LaBiCu₂O₂Se₂ (No. 99), vacancy on the Se sublattice, 1a (0, 0, 0.48), allowed μi giving the lowest defect ΔHf / r2SCAN with HSE06 band edges (remark: further charges may be stable) / defect formation enthalpy with the Fermi energy at midgap 1.66 eV
3C-carborundum, interstitial Ni atom, at the chemical potential limit most favorable to the defect / r2SCAN with HSE06 band edges (remark: further charges may be stable) / defect formation enthalpy with the Fermi energy at midgap 4.20 eV